First-principles data

* clean silver (111) surface, ordered monolayer of the amine C4H11N (R-NH2 → RNH2*, R = butyl), 3.97 molecules per nm², 2 per cell: BEEF-vdW on rev-vdW-DF2 geometries (remark: not checked against measurements; not every molecule is bonded to the surface) reaction energy per molecule (from the uncoated surface and the gas, negative if favourable) -0.53 eV
* hydroxylated monoclinic HfO2(-111) with terminal and bridging OH densities of 2.3 and 2.3 nm⁻² respectively, band of the O-H stretch of OH bonded to Hf (one mode per cell) at the reacting site before the step O-H* + GaEt3 → O-GaEt2* + C2H6, 1.3 nm² cell: r2SCAN+rVV10 (remark: such values missed their lab check in r2SCAN+rVV10) harmonic wavenumber 3809 cm-1, anharmonic wavenumber (Morse estimate) 3623 cm-1, harmonic wavenumber with D in place of H 2772 cm-1